First-principles data

Crystal; Case; Method; Remark; Result
a-SiO2 (4.1 OH/nm²); reaction O-H* + SiMe2Cl2 → O-SiMe2Cl* + HCl (first ligand exchange), simulation box cross-sectional area: 1.45 nm2; HSE06-D3(BJ)//r2SCAN+rVV10 with a CCSD(T) cluster correction; "not checked against measurements; one patch of a glass that a learned potential made"; "reactant Ead (negative for exothermic adsorption) -0.89 eV; E_rxn (non-interacting reactants to non-interacting products) -0.47 eV; ΔE (separated reactants → adsorbed products, before desorption) -0.72 eV; ΔE for desorption of the volatile product 0.25 eV"
4H-SiC(000-1), with one H on each top C atom; "etch step (*Si)2CH2 + H(g) → (*Si)CH3 + *Si• (H• breaking the C-Si back bond, from the C side; once the site has reacted with 1 H2), 0.98 nm² cell"; RPBE//r2SCAN+rVV10; "not checked against measurements; on the hexagonally stacked one of this polytype's two terraces"; "initial-state adsorption energy Ead (negative for binding) 0.07 eV; reaction energy ΔEr (product relative to isolated reactants) -1.68 eV"
fluorinated bixbyite In2O3(111), with 3.4 F per nm²; "ligand transfer F* + AlCl(CH3)2 → CH3* + AlFCl(CH3), which hands CH3 to a top In atom (originally bonded to 3 O and 3 F; already with 1 CH3 in place of as many F), 1.78 nm² cell"; ωB97M-V//r2SCAN+rVV10; "not checked against measurements; the reagent may bind far more strongly at the surface's O"; binding energy of the reactant on the surface before reaction (negative if bound) -2.37 eV
H-covered Ge(001)-2×1; "reaction GeH3SiH3(g) + H* → GeH3* + SiH4(g) (exchange with a surface group; the molecule's Ge atom gives one of its own H atoms to the leaving group, and takes the surface's) at a surface Ge atom, 2.56 nm² cell"; HSE06-D3(BJ)//r2SCAN+rVV10; not checked against measurements; "pre-reaction adsorption energy, negative when bound -0.57 eV; reaction energy with both reactants and products at infinite separation -0.49 eV; reaction energy ΔE, separated reactants → adsorbed products (before desorption) -0.82 eV; energy cost of desorbing the gaseous product from the surface 0.33 eV"
hydroxylated wurtzite ZnO(0001) with 5.6 bridging OH/nm²; reaction O-H* + ZrCl4 → O-ZrCl3* + HCl (first ligand exchange), slab model with a 1.08 nm² lateral cell; RPBE//r2SCAN+rVV10; "not checked against measurements; a more strongly bound state lies off this path; the polar slab has an unscreened field"; pre-reaction adsorption energy, negative when bound -2.06 eV
adsorbate-free NiO(100); "etch step *Ni + *OH + HF(g) → *Ni-F + H2O(g) (HF turning OH into H2O; once the site has reacted with 1 HF), periodic surface cell, 1.38 nm² in area"; ωB97M-V//r2SCAN+rVV10; "not checked against measurements; no Hubbard U"; "binding energy of the reactant on the surface before reaction (negative if bound) -1.20 eV; energy of the separated products relative to the separated reactants 0.27 eV"
rutile SnO2(110) covered by 4.7 terminal F and 4.7 bridging F atoms per nm²; etch step *SnF2 + HCl(g) → *SnF2-Cl + H (on 1 O) (HCl splitting its H-Cl bond), site Sn initially bonded to O at 2.02, 2.02, 2.03, 2.03 Å and F at 2.08, 2.08 Å, 1.29 nm² cell; rev-vdW-DF2//r2SCAN+rVV10; "not checked against measurements; may be too low, as electrons may enter the slab's coarsely sampled conduction band; sensitive to the slab's thickness"; initial-state adsorption energy Ead (negative for binding) -0.27 eV
clean Si(001)-(2×1) surface, εxx = εyy = +1.5%; reaction SiH3CH3(g) → SiH2CH3* + H* (dissociative adsorption) at the two atoms of one dimer (bare Si and bare Si), slab model with a 2.44 nm² lateral cell; r2SCAN+rVV10; not checked against measurements; pre-reaction adsorption energy, negative when bound -0.64 eV